Computed values

Task: estimate the SevenNet-0 (machine-learned potential) result for TiNiSi (No. 189).
Answer: bulk elastic modulus 171 GPa

Q: What does RPBE give for Rb2WCl6 (No. 225)?
A: The D(E) averaged from about 0.2 eV below to about 0.2 eV above EF is 1.520 states/eV per atom.

Task: estimate the SCAN result for Ti4CP2 (No. 189) (remark: doubtful: it includes the strain energy of another functional's geometry).
Answer: heat of formation -1.18 eV atom⁻¹

Q: What does DFT-PBEsol give for Au6CdZrSe6 (No. 146) (+0.75% biaxial strain in the (0001) plane)?
A: The computed Eg^dir is 0.685 eV.

Task: estimate the PBE+D3(BJ) result for WSSe (No. 164) (+2% uniaxial strain along [11-20], other dimensions held) (remark: doubtful).
Answer: conduction-band effective mass 0.55 m_e

Task: estimate the DFT-r2SCAN result for PdPtGeSi (No. 6).
Answer: D(E) averaged from about 0.2 eV below to about 0.2 eV above EF 0.245 states/eV per atom

Task: estimate the SCAN result for WC-type NbN.
Answer: D(E) averaged from about 0.2 eV below to about 0.2 eV above EF 0.090 states/eV per atom

Task: estimate the DFT-PBE result for HfSi2GeO8 (No. 8).
Answer: average nearest-neighbor distance at the 6-coordinate Si site 1.835 angstrom

Q: What does DFT-r2SCAN give for a 2D form of Mo2Se3S (remark: doubtful)?
A: The ionisation energy is 5.87 eV.

Q: What does DFT-PBEsol give for RhPd (No. 166) (+2.25% biaxial strain in the (0001) plane, other dimensions held)?
A: The D(E) averaged from about 0.2 eV below to about 0.2 eV above EF is 1.771 states/eV per atom, the average Fermi velocity is 3.167 10⁵ m/s and the direction-averaged in-plane stress σip (positive for tension) is 11.30 GPa.

As measured, GeS (orthorhombic, Pnma) has a formation enthalpy of -69 kJ/mol.
Q: What does rev-vdW-DF2 give for rocksalt GeS (No. 225)?
A: The heat of formation is -0.35 eV atom⁻¹.

Q: What does PET-MAD-S 1.6 (machine-learned potential) give for InCu3O2 (No. 3) (+2.4% uniaxial strain along [100], other dimensions held)?
A: The E(ε) − E(0) is 2.573 meV/atom and the σ (uniaxial, tension positive) is 2.196 GPa.